With DD-PBE0 on HSE06 geometries, we obtain for S on As's site next to a vacancy of Ga in zinc-blende GaAs [F-43m] (charge -1, spin 1/2, about Cs symmetry, nucleus: As with 4 Ga at 2.45 to 2.50 Å, 4.17 Å from the atom with the most spin, mean of 2 alike) (remark: the isotropic part lacks core polarization) an isotropic hyperfine coupling to arsenic-75 of 14.8 MHz and a b(⁷⁵As) (anisotropic hf term, A∥ = a + 2b) of 15.8 MHz.